ωB97X-D3(BJ) gives gaseous Mo(PF3)3 (name: tris(trifluorophosphine)molybdenum) a Mo-P distance (center to ligand) of 2.190 Å and a P-Mo-P angle of 88 degrees.